Computed values

BeCoCr4O8 (No. 216)
functional: r²SCAN+U
max. atomic moment: 2.45 μB
magnetization: 0.00 T
E(lowest non-FM order) − E(FM): -79 meV per magnetic atom

Th2Ti2O7 (Fd-3m)
functional: r²SCAN+U
max. atomic moment: 0.72 μB
magnetization: 0.00 T
E(lowest non-FM order) − E(FM): -13 meV per magnetic atom

Mg3NbN3F (R3m)
functional: r²SCAN
remark: the magnetic order is undecided
max. atomic moment: 0.28 μB
magnetization: 0.00 T
magnitude of the spin polarisation of the Fermi-level density of states: 0.00 %
E(lowest non-FM order) − E(FM): -4 meV per magnetic atom

L10 MnGa
functional: r²SCAN
max. atomic moment: 3.45 μB
magnetization: 0.00 T
magnitude of the spin polarisation of the Fermi-level density of states: 0.00 %
E(lowest non-FM order) − E(FM): -75 meV per magnetic atom
lab value: MnGa (L1_0, P4/mmm): saturation magnetisation = 0.78 T